Computed values

Si, Sn_Si–Cᵢ, net spin moment: 0 μB for charge 0, 1 μB for charge -1 | HISS (remark: such values missed their lab check) | emission width at 0 K (hole capture at charge -1): 0.13 eV
α-Al₂O₃, C_O–v_O, total magnetic moment 1 μB for q = -1 and 0 μB for q = -2, metastable configuration at q = -1 | HISS (remark: such values missed their lab check) | emission width at 0 K (electron capture at charge -1): 0.76 eV | emission width at 0 K (hole capture at charge -2): 0.72 eV
β-Ga2O3 [C2/m], C on O's site next to interstitial H, on the O site with 3 Ga neighbours at a mean 1.91 Å, net spin 1 μB at charge 0 and 0 μB at charge -1 | DD-r2SCAN (remark: one charge is never the lowest (negative U); the host also self-traps holes; such values missed their lab check) | emission width at 0 K (hole capture at charge -1): 0.55 eV
m-ZrO₂, C_O, O site with 3 Zr ligands, mean bond length 2.09 Å, net spin moment 2 μB when the charge is +2 and 1 μB when it is +1, metastable geometry at charge +1 | r²SCAN (remark: one charge is never the lowest (negative U); the spin is unsure; the host also self-traps holes; such values missed their lab check) | emission width at 0 K (hole capture at charge +1): 0.52 eV
monoclinic HfO₂, C_O–Si_Hf, O site with 4 Hf ligands, mean bond length 2.20 Å, net spin moment 0 μB when the charge is +2 and 1 μB when it is +1, metastable geometry at charge +2 | r²SCAN (remark: it has rearranged away from the named sites; one charge is never the lowest (negative U); such values missed their lab check) | emission width at 0 K (electron capture at charge +2): 0.53 eV
rutile SnO₂, vanadium replacing Sn, net spin moment: 1 μB for charge 0, 2 μB for charge -1 | DD-r2SCAN (remark: such values missed their lab check) | emission width at 0 K (hole capture at charge -1): 0.60 eV
4H-SiC, Ga_Si–v_Si, hh configuration (hexagonal Si site + hexagonal Si site), total magnetic moment 1 μB for q = 0 and 2 μB for q = -1, metastable configuration for q = -1 | r²SCAN (remark: the same atoms are lower as another defect; may be a broken-symmetry spin state; the spin is unsure; the pair isn't bound at some charges; such values missed their lab check) | emission width at 0 K (electron capture at charge 0): 0.32 eV
bixbyite In2O3 [Ia-3], vacancy of In next to a vacancy of O, on the In site with 6 O neighbours at a mean 2.19 Å, net spin 2 μB at charge +3 and 1 μB at charge +2 | DD-r2SCAN (remark: the same atoms are lower as another defect; such values missed their lab check) | emission width at 0 K (electron capture at charge +3): 0.48 eV
As1 Ga1, Bi_Ga, net spin moment: 0 μB for charge +2, 1 μB for charge +1 | DD-r2SCAN (remark: such values missed their lab check) | emission width at 0 K (electron capture at charge +2): 0.13 eV
Ga1 In1 O4 Zn1 [P2/m], Sn_Ga–v_Zn, ordered cation arrangement, net magnetization 1 μB (q = 0), 0 μB (q = -1) | HSE (remark: one charge is never the lowest (negative U); such values missed their lab check) | emission width at 0 K (electron capture at charge 0): 0.51 eV
C [Fd-3m], N on C's site, net spin 0 μB at charge +1 and 1 μB at charge 0 | DD-r2SCAN (remark: such values missed their lab check) | emission width at 0 K (hole capture at charge 0): 0.55 eV
Hf1 O4 Zr1 [Pc], C_O–Hᵢ, 2Hf+2Zr-coordinated O site (mean 2.19 Å), net spin polarization 1 μB in the -2 charge state and 0 μB in the -3 charge state, -2 state taken in its metastable configuration | r²SCAN (remark: one charge is never the lowest (negative U); the host also self-traps holes; such values missed their lab check) | emission width at 0 K (hole capture at charge -3): 0.47 eV
Se1 Zn1, Fe_Zn, net spin moment: 5 μB for charge +1, 4 μB for charge 0 | r²SCAN (remark: such values missed their lab check) | emission width at 0 K (electron capture at charge +1): 0.17 eV | emission width at 0 K (hole capture at charge 0): 0.16 eV
rutile TiO₂ [P4₂/mnm], v_O, net spin moment: 1 μB for charge +1, 2 μB for charge 0 | DD-r2SCAN (remark: depends on the cell's size; the host also self-traps holes; such values missed their lab check) | emission width at 0 K (hole capture at charge 0): 0.52 eV